First-principles data

Calculations on the reaction HfH(cyclo[CCHCHCHCH])* → Hf(cyclo[CCHCHCHCH])* + H* on Hf/N-terminated HfN(100) with rev-vdW-DF2 yield a transition-state Hf–H bond length for the bond being broken of 3.95 Å, a ν_imag of the transition state (magnitude, slab frozen) of 204 cm-1, a net adsorbate charge at the transition state from Bader analysis of -0.72 e and a zero-point energy correction to the forward activation energy of -0.06 eV.